Simulation summary

Formula, Space group, Functional, Result
Cs2S, "Pnma, no. 62", r2SCAN+rVV10, high-frequency edge of the phonon DOS 214 cm⁻¹; highest zone-centre LO frequency 214 cm⁻¹; centroid of the phonon DOS 85 cm⁻¹; equivalent Debye temperature for the first phonon frequency moment 163 K; maximum phonon gap width Δω_max 36 cm⁻¹; zero-point vibrational energy (ZPVE) 15.8 meV per atom
BNi2, "I4/mcm, no. 140", r²SCAN, high-frequency edge of the phonon DOS 568 cm⁻¹; centroid of the phonon DOS 306 cm⁻¹; equivalent Debye temperature for the first phonon frequency moment 587 K; maximum phonon gap width Δω_max 36 cm⁻¹; zero-point vibrational energy (ZPVE) 56.9 meV per atom; mass-specific isochoric heat capacity at 298 K 0.479 J g⁻¹ K⁻¹
Mn2GaAl, Pmmm, r²SCAN, high-frequency edge of the phonon DOS 358 cm⁻¹; centroid of the phonon DOS 206 cm⁻¹; equivalent Debye temperature for the first phonon frequency moment 394 K; maximum phonon gap width Δω_max 0 cm⁻¹; zero-point vibrational energy (ZPVE) 38.2 meV per atom; mass-specific isochoric heat capacity at 298 K 0.442 J g⁻¹ K⁻¹
α-O6P2Zn, "C2/c, no. 15", r²SCAN, high-frequency edge of the phonon DOS 1355 cm⁻¹; highest zone-centre LO frequency 1339 cm⁻¹; centroid of the phonon DOS 520 cm⁻¹; equivalent Debye temperature for the first phonon frequency moment 998 K; maximum phonon gap width Δω_max 103 cm⁻¹; zero-point vibrational energy (ZPVE) 96.7 meV per atom